Ca2Cu3ZnGa4 [P-4m2] was studied in r²SCAN, where its theoretical band-gap energy equals 0.0 eV.
AgMnTe4 [C2/m] was studied in HSE06, where its theoretical band-gap energy equals 0.0 eV.
Within r²SCAN+U+rVV10, K2TlMnBr6 [#2] is found to have a theoretical band-gap energy of 0.2 eV.
Within r²SCAN, YCoSi [Pnma] is found to have a theoretical band-gap energy of 0.0 eV.
Ce3Pu2O9 [I-4m2] was studied in HSE06, where its theoretical band-gap energy equals 0.2 eV.
Within HSE06, strontium hafnium sulfide (SrHfS3) [#12] is found to have a theoretical band-gap energy of 1.9 eV.
Within HSE06, antifluorite potassium oxide is found to have a theoretical band-gap energy of 3.1 eV.
Within HSE06, KSbO2 [#15] is found to have a theoretical band-gap energy of 2.9 eV.
Rb2LiCeI6 [Fm-3m] was studied in r²SCAN+U, where its theoretical band-gap energy equals 2.1 eV.
Within HSE06, rock-salt thulium antimonide (remark: 4f levels left out) is found to have a theoretical band-gap energy of 0.0 eV.
Within HSE06, HgVSe2 [P63/mmc] is found to have a theoretical band-gap energy of 0.0 eV.
Within HSE06, Li2V6O13 [#12] is found to have a theoretical band-gap energy of 0.0 eV.
MnHfSnO6 [#102] was studied in HSE06, where its theoretical band-gap energy equals 2.8 eV.
Na4Sc3PaSe8 [#166] was studied in HSE06, where its theoretical band-gap energy equals 0.0 eV.
Within r²SCAN+rVV10, C22H32N6O6 [P-1] is found to have a theoretical band-gap energy of 3.2 eV.
Within r²SCAN, BaCdGa4O8 [Imm2] is found to have a theoretical band-gap energy of 3.0 eV.